Within r²SCAN, chlorine interstitial (Cl_i) in a-In-Ga-Zn-O with In:Ga:Zn = 5:1:3 (charge -1, as a chloride ion, with Cl bonded to Zn at 2.32 Å, In at 2.64 Å, Zn at 2.69 Å, Zn at 2.76 Å) (remark: a learned potential made the glass) is found to have a largest harmonic vibrational wavenumber with only the defect atoms free to move of 252 cm⁻¹ and a Bader partial charge on that chlorine of -0.67 e.

Within r²SCAN, O interstitial in low-density amorphous InGaZnO4 (5.24 g/cm³) (charge -2, as an oxide ion, with O bonded to Ga at 1.90 Å, Zn at 2.16 Å, In at 2.21 Å, In at 2.39 Å) (remark: a learned potential made the glass; a lower form exists) is found to have a largest harmonic vibrational wavenumber with only the defect atoms free to move of 516 cm⁻¹ and a Bader partial charge on that oxygen of -1.32 e.